Calculated properties

[r2SCAN+rVV10] SrBi2 (P2_1/m): absorption of a small sphere in water (400 to 700 nm) = 16 μm²/μm³, absorption of a small sphere in water (700 to 1350 nm) = 3.9 μm²/μm³
[r2SCAN meta-GGA] TbPd2Si (Pnma): absorption of a small sphere in water (400 to 700 nm) = 17 μm²/μm³, absorption of a small sphere in water (700 to 1350 nm) = 4.9 μm²/μm³
[r2SCAN meta-GGA] ErGa6 (P4/nbm): absorption of a small sphere in water (400 to 700 nm) = 7.4 μm²/μm³, absorption of a small sphere in water (700 to 1350 nm) = 2.5 μm²/μm³
[r2SCAN meta-GGA] ScRhAu2 (I4/mmm): absorption of a small sphere in water (400 to 700 nm) = 9.9 μm²/μm³, absorption of a small sphere in water (700 to 1350 nm) = 5.2 μm²/μm³